Calculated properties

freestanding HfO2 membrane with (111) faces and 5 cation layers, derived from the monoclinic P21/c polymorph, biaxially strained by -1.5%, no adsorbates | r2SCAN+rVV10 (remark: not checked against measurements) | average net cation charge from Bader analysis in cation layer 1 from the surface, mean of both surfaces: 2.62 e | average net cation charge from Bader analysis in cation layer 2 from the surface, mean of both surfaces: 2.65 e | average net cation charge from Bader analysis in cation layer 3 from the surface, mean of both surfaces: 2.65 e
a free-standing (010) film of 4 cation layers cut from polar orthorhombic (Pca21) Hf0.5Zr0.5O2, polar axis c, Hf and Zr in alternate planes, with 2 H2O taken up on each face per 27 Å² cell | r2SCAN+rVV10 (remark: not checked against measurements) | average net cation charge from Bader analysis in cation layer 1 from the surface, mean of both surfaces: 2.68 e | average net cation charge from Bader analysis in cation layer 2 from the surface, mean of both surfaces: 2.67 e
free-standing (011) slab of polar orthorhombic (Pca21) ZrO2 with 12 cation layers, uncapped clean surfaces, c-axis polar, sides named for the polarization inherited from the bulk on cutting | r2SCAN+rVV10 (remark: not checked against measurements; the film left that phase as it relaxed, and what it became depends on the search) | average cation Bader charge in cation layer 1 (counted from the positive polar surface): 2.62 e | average cation Bader charge in cation layer 2 (counted from the positive polar surface): 2.64 e | average cation Bader charge in cation layer 3 (counted from the positive polar surface): 2.66 e | average cation Bader charge in cation layer 4 (counted from the positive polar surface): 2.67 e | average cation Bader charge in cation layer 5 (counted from the positive polar surface): 2.67 e | average cation Bader charge in cation layer 6 (counted from the positive polar surface): 2.67 e